DFT results

crystal; space group; case; method; remark; result
carbon-bridged OSG (SiCOH) with bridging CH2:O = 1:3 (model Si32C16O48H32); -; one NH3 molecule, lowest-energy site in one cell, centered 2.22 Å from the nearest atom of the pristine glass, shortest H–H contact 2.28 Å; PBE0-D3(BJ) on r2SCAN+rVV10 geometries; "not checked against measurements; the glass is a bond-switching model"; solution energy (relative to the free gas, negative if bound) -0.46 eV
low-density non-crystalline SiO2; -; one H2 molecule, energetically preferred site in one glass model, centered 2.75 Å from the nearest atom of the unperturbed network, closest approach H–O at 2.54 Å; rev-vdW-DF2 on r2SCAN+rVV10 geometries; "not checked against measurements; the glass is a bond-switching model"; solution energy (relative to the free gas, negative if bound) -0.09 eV
amorphous phase of Si4O5N2; -; one Ar atom, energetically preferred site in one glass model, centered 3.15 Å from the nearest atom of the unperturbed network, closest approach Ar–O at 3.17 Å; rev-vdW-DF2 on r2SCAN+rVV10 geometries; "not checked against measurements; a learned potential made the glass"; solution energy (relative to the free gas, negative if bound) -0.23 eV
Al_i in amorphous CaMgSi2O6; -; q = +2 e, Fermi level in mid-gap, arithmetic mean over the global-minimum sites of the cells; DFT-r2SCAN; "not checked against measurements; a learned potential made the glass; charge or spin leaves the guest in some cells"; "solution energy relative to bulk Al -0.80 eV; solution energy relative to an isolated Al atom -4.39 eV"
TiSi2 (titanium disilicide); Fddd; S trapped at a vacancy of Ti, S coordinated by 4 Ti and 6 Si, one Si displaced from its site onto the Ti sublattice, vacancy formation energy included, S from H2S with H2 as by-product, removed Ti referenced to elemental Ti; PBEsol on rescaled r2SCAN geometries; not checked against measurements; "dissolution energy neglecting zero-point vibrations 3.95 eV; dissolution energy with r2SCAN zero-point correction 3.86 eV"
Ti5Si3 (pentatitanium trisilicide); P6_3/mcm; Ni atom occupying a Si lattice site, Δμi ≤ 0 and vacancy E_f ≥ 0 as the only bounds on the rich limits, no limits from other compounds; optB86b-vdW on r2SCAN geometries; "not checked against measurements; a lower electronic state may exist"; "solution energy of Ni under Ti-rich conditions, relative to bulk Ni -0.45 eV; solution energy of Ni under Si-rich conditions, relative to bulk Ni 1.62 eV"
W; Pm-3n; Co on W's site, the lowest of the inequivalent sites; optB86b-vdW on r2SCAN geometries; not checked against measurements; solution energy of Co relative to bulk Co 0.49 eV
amorphous phase of Al2SiO5; -; one He atom, energetically preferred site in one glass model, centered 2.55 Å from the nearest atom of the unperturbed network, closest approach He–O at 2.58 Å; rev-vdW-DF2 on r2SCAN+rVV10 geometries; "not checked against measurements; a learned potential made the glass"; solution energy (relative to the free gas, negative if bound) 0.07 eV
hydrogenated amorphous silicon carbonitride (SiCN:H) with 21% H (modelled as Si46N32C26H28); -; one Xe atom, at one cell's lowest site, centred 1.7 Å from the nearest atom of the undisturbed glass, closest contact Xe to H 2.56 Å; PBE0-D3(BJ) on r2SCAN+rVV10 geometries; "not checked against measurements; the glass is a bond-switching model; bonds of the glass change; counted from a lower form of the glass"; solution energy (relative to the free gas, negative if bound) -0.35 eV
WC (tungsten carbide); P-6m2; interstitial Cu; optB86b-vdW on r2SCAN geometries; not checked against measurements; solution energy of Cu relative to bulk Cu 6.41 eV
CuAl2 (copper dialuminide); I4/mcm; Ir atom occupying a Cu lattice site, Δμi ≤ 0 and vacancy E_f ≥ 0 as the only bounds on the rich limits, no limits from other compounds; optB86b-vdW on r2SCAN geometries; not checked against measurements; "solution energy of Ir under Cu-rich conditions, relative to bulk Ir -1.51 eV; solution energy of Ir under Al-rich conditions, relative to bulk Ir -1.99 eV"
added aluminum atom in amorphous SiO2 with OH/Si = 1/6; -; q = +1 e, Fermi level in mid-gap, arithmetic mean over the global-minimum sites of the cells; PBEsol on r2SCAN geometries; "not checked against measurements; the glass is a bond-switching model; the glass settled further in some cells"; "solution energy relative to bulk Al -0.99 eV; solution energy relative to an isolated Al atom -4.80 eV"
Al3Sc (scandium trialuminide); Pm-3m; N trapped at a vacancy of Sc, N neighboring 4 Al and 1 Sc, vacancy creation included, reference states: N2(g) for added N, elemental scandium for removed Sc; DFT-r2SCAN; not checked against measurements; "dissolution energy neglecting zero-point vibrations 1.56 eV; ZPE-corrected solution energy 1.57 eV"
hydrogenated amorphous silicon carbide (SiC:H) with 42% H (modelled as Si40C44H60); -; one Kr atom, at one cell's lowest site, centred 2.23 Å from the nearest atom of the undisturbed glass, closest contact Kr to H 2.48 Å; rev-vdW-DF2 on r2SCAN+rVV10 geometries; "not checked against measurements; the glass is a bond-switching model"; solution energy (relative to the free gas, negative if bound) 0.25 eV
TaC; Fm-3m; Cu on C's site; RPBE on r2SCAN geometries; not checked against measurements; E_sol(Cu), μ_Cu = E_bulk(Cu), μC = E(diamond) 3.25 eV
Os (osmium); P6_3/mmc; substitutional Ru atom; PBEsol on r2SCAN geometries; not checked against measurements; solution energy of Ru relative to bulk Ru -0.04 eV
V (vanadium); Im-3m; C trapped at a vacancy, C coordinated by 6 V, vacancy formation energy included, C from CH4 releasing H2; DFT-r2SCAN; "not checked against measurements; run without spin, though r2SCAN would give the crystal moments"; "dissolution energy neglecting zero-point vibrations 2.34 eV; ZPE-corrected solution energy 1.79 eV"
amorphous Si36F8O68 representing fluorosilicate glass (SiOF) with 7 at.% F; -; one Cl2 molecule, energetically preferred site in one glass model, centered 3.03 Å from the nearest atom of the unperturbed network, closest approach Cl–O at 2.97 Å; rev-vdW-DF2 on r2SCAN+rVV10 geometries; "not checked against measurements; the glass is a bond-switching model"; solution energy (relative to the free gas, negative if bound) -0.42 eV
low-k organosilicate glass (SiCOH) with a 1:1 CH3:Si ratio (Si22C22O33H66 supercell); -; one H2O molecule, energetically preferred site in one glass model, centered 2.04 Å from the nearest atom of the unperturbed network, closest approach H–O at 1.90 Å; PBE0-D3(BJ) on r2SCAN+rVV10 geometries; "not checked against measurements; the glass is a bond-switching model"; solution energy (relative to the free gas, negative if bound) -0.50 eV